First-principles data

Task: estimate the a collision-limit estimate on PBE0-D3(BJ) with Lindemann falloff result for the gas-phase reaction Mo(acac)3 → Mo(CH3C(O)CHC(CH2)O)(acac)2 + H (acac: acetylacetonate) (remark: not checked against measurements).
Answer: log10 of the upper limit to the rate constant in s⁻¹ at 300 °C in 100 Pa of N$_{2}$ -14.7

Q: What does DFT-HSE06 give for interstitial Co (Co$_{\mathrm{i}}$) in wurtzite aluminium nitride (remark: a lower state may be missing; less sure for a partly filled d or f shell; a charge may not be stable; the host's gap may be too narrow; this method missed its lab check)?
A: The (3+/2+) charge transition level above the VBM is 0.04 eV and the (3+/2+) charge transition level below the CBM is 5.56 eV.

Q: What does r2SCAN on r2SCAN+rVV10 geometries give for a Br atom (no bond to the surface; accepting 2 H bonds from N) of reacted HBr (split into Br (with no bond to the surface) and H (on N)) on Si(100)-(2×1), with one NH2 and one H on each dimer, and every NH2 on the same side of the row (coverage 0.85 per nm²) (remark: other products may be lower)?
A: The Br Bader charge (ground state) is -0.73 e, the Bader charge of Br with the core hole (hole charge included) is 0.04 e and the adsorbate's uptake of Bader electrons in response to core ionisation (overstates the charge transfer) is 0.23.

Task: estimate the ωB97M-V//r2SCAN+rVV10 result for the reaction O-H* + HfCp2Me2 → O-Hf(C5H5)Me2* + CpH (HfCp2Me2 = bis(cyclopentadienyl)dimethylhafnium) on hydroxylated monoclinic ZrO2(-111), with 4.5 bridging OH per nm² (1.33 nm² cell) (remark: r2SCAN+rVV10 missed its lab check on barriers; a lower path may exist).
Answer: transition-state level, with the zero of energy at the separated reactants -0.16 eV

Task: estimate the PBE0-D3(BJ)//ωB97X-D3(BJ) result for the gas-phase dissociative ionization e⁻ + SiCl2(NHMe2) → SiCl(NHMe2)⁺ + Cl + 2 e⁻ (remark: not checked against measurements).
Answer: reaction threshold energy from thermochemistry at 0 K 10.41 eV

Q: What does harmonic transition-state theory on optB88-vdW//rev-vdW-DF2 give for the elementary step AlClF* → AlF* + Cl* at the Al/Co-terminated (110) surface of CoAl (remark: the same calculation in rev-vdW-DF2 missed its lab check on barriers)?
A: The lg(k$_{fwd}$/s⁻¹) at 200 °C is 10.2, the lg(k$_{fwd}$/s⁻¹) at 300 °C is 10.6, the lg(k$_{fwd}$/s⁻¹) at 400 °C is 10.8 and the log10 of the reverse rate coefficient in s⁻¹ per surface site at 300 °C, for unit coverages of the reacting species is 8.9.

Q: What does ωB97M-V//ωB97X-D3(BJ) give for dissociative electron ionisation of an isolated ReO$_{2}$ molecule giving neutral ReO, O⁺ and 2 outgoing electrons (remark: not checked against measurements; a ground state's spin is unsure; lacks the spin-orbit correction)?
A: The reaction threshold energy from thermochemistry at 0 K is 20.41 eV.

Q: What does r2SCAN+rVV10 on rescaled rev-vdW-DF2 geometries give for a substitutional As impurity at a lattice site 3.6 Å beneath the (100) surface of Cu (remark: the same calculation in rev-vdW-DF2 missed its lab check on pure metals)?
A: The substitution energy E$_{sub}$ with AsH$_{3}$ gas minus 3/2 H$_{2}$ as the As reservoir and solid Cu as the Cu reservoir is -0.37 eV and the segregation energy E$_{seg}$ with respect to the same type of site at a depth of 5.4 Å (negative if this site is favoured) is 0.06 eV.

Q: What does transition-state theory on CCSD(T)//PBE0-D3(BJ) give for the gas-phase reaction SiCl4 + HF → SiFCl3 + HCl (remark: not checked against measurements; the barrier from the reactants' complex may be much higher)?
A: The log10(k′/s⁻¹), with k′ the pseudo-first-order rate constant at 100 Pa co-reactant and 200 °C is -11.2, the log10(k′/s⁻¹), with k′ the pseudo-first-order rate constant at 100 Pa co-reactant and 300 °C is -8.6 and the log10(k′/s⁻¹), with k′ the pseudo-first-order rate constant at 100 Pa co-reactant and 400 °C is -6.8.

Q: What does ωB97M-V//ωB97X-D3(BJ) give for the reaction AuBr$_{2}$⁺(g, rearranged) → AuBr(g) + Br⁺(g) (remark: not checked against measurements; includes a large, rough spin-orbit shift; a ground state's spin is unsure; the ion may have a lower form)?
A: The E$_{diss}$ at 0 K is 3.74 eV.

Q: What does transition-state theory on r2SCAN+rVV10 give for the reaction O-H* + MoCl5 → O-MoCl4* + HCl at a full inhibitor layer of bis(dimethylamino)dimethylsilane (bound by SiMe2(NMe2)2 + H* → SiC4H12N* + C2H7N; 1.8 per nm²), less one molecule per cell, on amorphous Al2O3 with 7.2 OH per nm² (1.11 nm² cell, gas at 10 Pa) (remark: not checked against measurements; one patch of a glass that a learned potential made; the slab has a lower form; with estimated vibrations)?
A: The log10 of the net rate per site in s⁻¹ at 250 °C, ignoring competing reactions is 4.1, the log10 of the net rate per site in s⁻¹ at 400 °C, ignoring competing reactions is 4.1 and the log10 of the net rate per site in s⁻¹ at 550 °C, ignoring competing reactions is 4.0.

Q: What does RPBE//r2SCAN+rVV10 give for the etch step *MoF4 + *F → MoF5(g) (the Mo is an adatom, and takes F from the terrace) on Mo(110) with 8.0 F/nm² on the terrace (1.12 nm² cell) (remark: not checked against measurements; the product is barely a minimum)?
A: The ΔE$_{rxn}$ before desorption of the products is 0.50 eV.

Task: estimate the r2SCAN+rVV10 result for La-doped, O-deficient tetragonal ZrO$_{2}$ (P42/nmc) with La on 6.25% of cation sites and compensating vacancies on 1.56% of O sites (clamped to the polar phase's (111) plane at +2% biaxial strain, in its own lowest orientation, one quasi-random Zr30La2O63 cell) (remark: the tetragonal cell is distorted, and is tetragonal only on average).
Answer: average AIM (Bader) charge of La 2.15 e, average AIM (Bader) charge of Zr 2.69 e and average AIM (Bader) charge of O -1.35 e

Task: estimate the DFT-r2SCAN result for Er-doped, O-deficient tetragonal HfO$_{2}$ (P42/nmc) with Er on 6.25% of cation sites and compensating vacancies on 1.56% of O sites (clamped to the polar phase's (111) plane at 0% biaxial strain, in its own lowest orientation, one quasi-random Hf30Er2O63 cell) (remark: not checked against measurements; the tetragonal cell is distorted, and is tetragonal only on average).
Answer: smallest of the three pseudocubic lattice parameters 5.087 angstrom, second-longest pseudocubic lattice parameter 5.100 angstrom and largest of the three pseudocubic cell lengths 5.182 angstrom

Q: What does DFT-r2SCAN give for a Sn substitutional on Hf (Sn$_{\mathrm{Hf}}$) in zircon-type hafnium orthosilicate (charge 0) (remark: such values missed their lab check; the frozen core may make Si's shifts 10 to 20% too large)?
A: The initial-state Si 2p core-level binding-energy shift relative to the perfect crystal, averaged over 2 atoms 3.0 Å from the defect center is -0.03 eV and the initial-state Si 2p core-level binding-energy shift relative to the perfect crystal, averaged over 4 atoms 3.6 Å from the defect center is 0.08 eV.

Task: estimate the DFT-r2SCAN result for an O atom (of a hydroxyl; neighbours In at 2.21 Å (which has 6 O), In at 2.28 Å (6 O); H at 0.967 Å; 0.97 Å from the defect) at an O vacancy holding two H (charge +2; as one H on metal and a hydroxyl; the missing O was bonded to 2 In and 2 Zn; nearest metals In at 2.0 Å, Zn at 2.1 Å, In at 2.7 Å, Zn at 3.3 Å and Zn at 3.4 Å) in amorphous In-Zn oxide (In:Zn = 2:1) (remark: not checked against measurements; a learned potential made the glass; without the cell's charged background, about 0.2 eV higher per unit of positive charge; with the core hole its sign may differ).
Answer: O 1s binding energy shift in the initial-state approximation, relative to the O mean in the pristine film 0.73 eV and O 1s binding energy shift without final-state effects, relative to the same atom in the absence of the defect 0.76 eV

Task: estimate the DFT-r2SCAN result for a Ba substitutional on Hf (Ba$_{\mathrm{Hf}}$) in m-hafnium dioxide (in its lowest form at each charge) (remark: not checked against measurements).
Answer: minimum principal component of the elastic dipole tensor, charge state -2, Fermi level at the valence band maximum (positive for expansion) 16.2 eV, elastic dipole tensor, middle principal component, q = -2, E$_{F}$ at VBM, positive if the defect expands the lattice 26.7 eV and largest principal elastic dipole component, q = -2, Fermi level referenced to and set at the VBM (positive sign for lattice dilation) 37.7 eV

Q: What does rev-vdW-DF2 with spin-orbit coupling give for a 5-layer stack of BN in Ab Ba Cb Ba Ab stacking (sites lettered from the bottom, anions in capitals) (remark: not checked against measurements)?
A: The average electrostatic potential at the atoms of layer 2 relative to those of layer 1 (layers numbered from the bottom) is 24.2 mV, the average electrostatic potential at the atoms of layer 3 relative to those of layer 2 (layers numbered from the bottom) is -132.9 mV, the average electrostatic potential at the atoms of layer 4 relative to those of layer 3 (layers numbered from the bottom) is 132.9 mV and the average electrostatic potential at the atoms of layer 5 relative to those of layer 4 (layers numbered from the bottom) is -24.2 mV.

Q: What does TASK give for an O vacancy with added NH near the interface of amorphous HfO2 on amorphous In2O3 (6.5 Å into the amorphous In2O3 from interface 1) (remark: one site in one model; a metastable level in HSE06; the glass itself may hold the carrier; the passivant doesn't stay bonded at the defect; the same calculation in HSE06 missed its lab check)?
A: The thermodynamic charge-state transition energy (+2/+1) measured from the valence band top of amorphous In$_{2}$O$_{3}$ is 0.27 eV and the thermodynamic charge-state transition energy (+1/0) measured from the valence band top of amorphous In$_{2}$O$_{3}$ is 0.60 eV.

Q: What does LAK on r2SCAN geometries give for an O atom (of a hydroxyl; neighbours Ga at 1.92 Å (which has 5 O), In at 2.21 Å (4 O), In at 2.65 Å (7 O); H at 1.013 Å; 1.01 Å from the defect) at interstitial H (charge -1; as a hydroxyl; nearest metals Ga at 2.3 Å, In at 2.5 Å, In at 2.7 Å, In at 2.7 Å and In at 2.9 Å) in amorphous indium gallium oxide with an atomic In:Ga ratio of 1:1 (remark: such values missed their lab check; a learned potential made the glass; metals trap two of the electrons, and in HSE06 such forms are almost never as stable as charge +1; the sign means little, as η is near 1)?
A: The ¹⁷O quadrupole coupling C_Q (eQV_zz/h) is -3.64 MHz and the asymmetry parameter η of the electric field gradient tensor is 0.89.

Q: What does B2GP-PLYP-D3(BJ)//ωB97X-D3(BJ) give for the gas-phase dissociative ionization e⁻ + nPrNH2 → CH3CH2CHNH2⁺ + H + 2 e⁻ (parent molecule: propylamine) (remark: this method's mean absolute error is over its lab check's limit)?
A: The reaction threshold energy from thermochemistry at 0 K is 9.30 eV.

Task: estimate the scalar-relativistic CCSD(T) result for a neutral Sc atom interacting with a neutral Pb atom in vacuum (lowest electronic state found, relative to the separate atoms) (remark: not checked against measurements; lacks spin-orbit coupling, which matters here).
Answer: interaction energy ΔE$_{int}$ at 1 Å 193.2 eV, interaction energy ΔE$_{int}$ at 1.1 Å 130.1 eV, interaction energy ΔE$_{int}$ at 1.2 Å 88.88 eV, interaction energy ΔE$_{int}$ at 1.3 Å 60.99 eV, interaction energy ΔE$_{int}$ at 1.4 Å 41.92 eV and interaction energy ΔE$_{int}$ at 1.5 Å 28.38 eV

Q: What does HSE06 (relaxed in HSE06) give for oxygen vacancy (V_O) in amorphous gallium zinc oxide with Ga:Zn = 1:2 (156-atom sample no. 2, Fermi level at the conduction band minimum, against ½O2) (remark: a learned potential made the glass; not checked against measurements; corrected for the glass's own relaxation)?
A: The combined formation (lowest) and long-range migration energy, E$_{f}$ + E$_{b}$, in the +2 charge state is 4.53 eV.

Q: What does harmonic transition-state theory on RPBE//rev-vdW-DF2 give for CH$_{3}$CHCH$_{2}$* → CH$_{2}$CHCH$_{2}$* + H* on Rh(111) precovered with 4.0 CH$_{3}$C/nm² (1.01 nm² cell) (remark: any barrier to entering the layer is left out)?
A: The log10 of the probability of reaction per impinging gas molecule at 300 °C, provided the layer does not block it is -10.3.